Computed values

Task: estimate the HSE06+D3(BJ) result for HfZr2S3Te3 (space group Cm).
Answer: theoretical band gap 0.00 eV

Task: estimate the HISS+SOC result for polonium(IV) oxide (space group No. 225) (+1% equibiaxial strain in (001)).
Answer: theoretical band gap 2.15 eV